formula & space group & theory & CIE 1976 lightness & redness (a*) & colour coordinate b* & chroma C* \\
\hline
CaAu4Ge & #51 & DFT (r2SCAN) & 80 & -2 & 2 & 2 \\
Ca2Zn3Ga2 & #12 & DFT (r2SCAN) & 84 & -1 & 4 & 4 \\
MgHfRhPt & #216 & DFT (r2SCAN) & 67 & 11 & 0.00 & 11 \\
Ni5ZnGa2 & #139 & DFT (r2SCAN) & 79 & 0.00 & 7 & 7 \\